compound; space group; method; result; measured
orthorhombic CuF2·2H2O; Pna2_1; DFT (r2SCAN); "maximum on-site magnetic moment 0.74 μB; spontaneous magnetization 0.00 T; E(lowest non-FM order) − E(FM) -15 meV per magnetic atom"; CuF2(H2O)2 (C2/m): ordered moment = 0.8 μB (for Cu, neutron diffraction)
tetragonal ruthenium vanadium oxide (RuVO4); I4_1md; r2SCAN+U; "maximum on-site magnetic moment 0.97 μB; spontaneous magnetization 0.20 T; modulus of the electron spin polarization P(E_F) 46 %; E(lowest non-FM order) − E(FM) -43.3 meV per magnetic atom"; -